At the DFT (r2SCAN) level, Cs2CePd3F12 in R-3m shows a volume of 19 Å3/atom.
According to DFT (r2SCAN), CaCo2Zn9 in I4_1/amd has a volume of 15 Å3/atom.
At the DFT (r2SCAN) level, PdPt4Au4 in I4/mmm shows a volume of 16 Å3/atom.
According to r2SCAN+rVV10, Rb2HfS4 in Pbca has a volume of 27 Å3/atom.